Calculated properties

Pb2CdTe3 in Immm, (001) surface, 6.6-Å-thick slab | PET-OMat-S (machine-learned potential) | surface energy 0.40 J/m²
ordered Hf0.75Ti0.25S2 in P2, lutetium replacing hafnium (Lu_Hf) (site 2 of 3), 1 in every 6 substituted | r2SCAN meta-GGA | substitution energy 0.35 eV
B2 PdAl in Pm-3m | optB86b-vdW | density of states within about 0.4 eV of the Fermi level 0.338 states/eV per atom
FePt4Zn in P4/mmm, (110) surface, 3.9-Å-thick slab | HSE06 hybrid DFT | net moment 0.76 μB per atom
In4Al3GaN2As6 in Cm | HSE06 hybrid DFT (remark: doubtful: it includes the strain energy of another functional's geometry) | energy of mixing from In2Al2NAs3 and In2Ga2NAs3 in the Pmm2 structure 0.508 meV/atom
ordered Hf0.75Zr0.25S1.75Se0.25 in Pm, niobium replacing hafnium (Nb_Hf) (site 2 of 3), 1 in every 6 substituted | r2SCAN+D3(BJ) (remark: doubtful) | net spin moment of the cell 1 μB | largest spin moment on one atom 0.604 μB
Ti2Ni3Cu3 in R32, (10-10) surface, 5.9-Å-thick slab | DFT-LDA | work function 4.38 eV
TiPd4 in I4/m, (001) surface, 5.8-Å-thick slab | mBEEF | work function 4.41 eV
TlO3Cl in R3m | HSE06 hybrid DFT (remark: doubtful: it relaxed to a cell whose proportions differ from the given one's by over 8%) | mean electron mass 0.70 electron masses
ordered NbPdSi0.75Ge0.25 in Pm | PET-OMat-S (machine-learned potential) | shear modulus (Hill average) 78.77 GPa | Young's modulus (Hill average) 207.1 GPa | highest zone-centre vibration of the computed cell 372.5 cm⁻¹ | energy of mixing from NbPdSi and NbPdGe in the Pnma structure 0.234 meV/atom | Poisson's ratio (Hill average) 0.314 | longitudinal speed of sound in a polycrystal 5.849 km/s
Hf2TiSiO8 in I-4m2 | HSE06 hybrid DFT | computed widest gap near the Fermi level 5.487 eV | computed gap between filled and empty levels 5.487 eV
MgTiTa2O8 in C2, niobium replacing titanium (Nb_Ti), 1 in every 4 substituted | r2SCAN+D3(BJ) | net spin moment of the cell 1 μB
Sn3Ge2SiN8 in R3m, O substituting for N (site 1 of 4), 1 in 32 | r2SCAN meta-GGA | lattice constant a 6.077 Å | lattice constant c 14.82 Å | mean distance from the doped site to its nearest neighbour 1.734 Å | change in volume per atom 0.789 %
beta-Mn3Al9Si, vanadium replacing manganese, 1 in every 6 substituted | PBEsol+DMFT | largest lasting moment of a d shell in the paramagnet 0.953 μB | largest instantaneous moment of a d shell 2.084 μB
CrIr3 in P63/mmc | r2SCAN+rVV10 | energy of formation -0.20 eV per atom
Cd4SnS5 in I4/mmm, (110) surface, 10.9-Å-thick slab | GGA-PBEsol | work function 4.35 eV
SrAu2AgZn2 in P-3m1, (10-10) surface, 7.7 Å film | GGA-PBEsol | work function 4.40 eV
SrThBr6, iodine replacing bromine (I_Br) (next to 2 Th) in a sheet, 1 in every 24 substituted | HSE06 hybrid DFT | lattice constant a 4.405 Å | lattice constant b 9.308 Å | height between the outermost atoms 9.933 Å | mean distance from the doped site to its 2 nearest neighbours 3.203 Å | change in area per atom 0.800 %
Rb2ThSnS4 in P2/m, neutral thorium self-interstitial (Th_i), relative to the pure elements, supercell of 32 atoms | GGA-PBEsol | defect formation energy -0.59 eV
Pd3PtAu2Zn2 in I4mm | GGA-PBEsol | energy of formation -0.35 eV per atom
Nb8Pd in I4/mmm | HSEsol | density of states within about 0.4 eV of the Fermi level 0.719 states/eV per atom
TiCoGe, thin (10-10)-oriented layer, ~10 Å thick, indexed on the ordered crystal's axes, outermost Co replaced by Ni | r2SCAN meta-GGA | density of states within about 0.2 eV of the Fermi level 0.937 states/eV per atom
La6GaSb2 in P-62m, (10-10) surface, 7.4 Å film | HSE06 hybrid DFT | computed band gap 0.00 eV
barium disilicide in P6/mmm, lithium replacing silicon (Li_Si), 1 in every 24 substituted | r2SCAN meta-GGA | density of states within about 0.4 eV of the Fermi level 0.441 states/eV per atom
vacancy-ordered double perovskite K2TiCl6 in Fm-3m, (111) surface, 22.5 Å film | r2SCAN+rVV10 | ionization potential 7.01 eV
Sr2SnSb2 in P4/mbm, (100) surface, 16.4-Å-thick slab | GGA-PBEsol | surface energy 0.48 J/m²
NH4At in P-43m, (110) surface, 12.3-Å-thick slab | HISS | computed band gap 3.56 eV
Bi3Sb3Te8 in C2/m | HSE06 hybrid DFT | energy of formation -0.11 eV per atom
CaAuP in P63/mmc, (11-20) surface, 8.5-Å-thick slab | mBEEF | computed smallest direct gap 1.116 eV
Ba2CaSeO6 in Fm-3m, antimony replacing calcium (Sb_Ca), 1 in every 4 substituted | GGA-PBEsol (remark: doubtful) | net spin moment of the cell 0.352 μB | largest spin moment on one atom 0.021 μB
CaH12O6Cl2 in P321, neutral chlorine vacancy defect (Vac_Cl), periodic cell with 42 atoms | r2SCAN meta-GGA | mean outward shift of the defect site's first shell of neighbours -0.033 Å | largest shift of a host atom 0.125 Å
Ga4Al4N7P in Cm, neutral Ga-on-Al antisite (site 4 of 4), 32-atom cell, from the pure elements | r2SCAN meta-GGA | defect formation energy 1.89 eV